Calculated properties

Task: estimate the RPBE result for Re on Ni's site in NiSi2 [Fm-3m] (remark: not checked against measurements).
Answer: isotropic principal value of the elastic dipole (positive if it expands the crystal) 3.8 eV

Task: estimate the DD-PBE0 on HSE06 geometries result for the C_{Si}-Cu_{i} associate in α-quartz silicon(IV) oxide [#154] (charge 0, spin 1/2, about C2 symmetry, nucleus: O with 1 C at 1.28 Å and 1 Si at 1.67 Å, 2.82 Å from the atom with the most spin, mean of 2 alike) (remark: the sign means little, as η is near 1).
Answer: quadrupole coupling eQVzz/h of ¹⁷O -7.66 MHz